slab model of the antipolar orthorhombic Pbca ZrO₂ (001) surface (free-standing, 5 cation layers), orientation given in the axes of a 10.1 × 5.3 × 5.1 Å cell, both faces clean by r²SCAN+rVV10 (remark: not checked against measurements) => longitudinal surface stress along the 5.26 Å edge of the surface cell (negative if compressive) 0.82 N/m, surface stress component perpendicular to the 5.26 Å axis (positive in tension) 1.07 N/m, magnitude of the surface shear stress along the 5.26 Å cell edge 0.00 N/m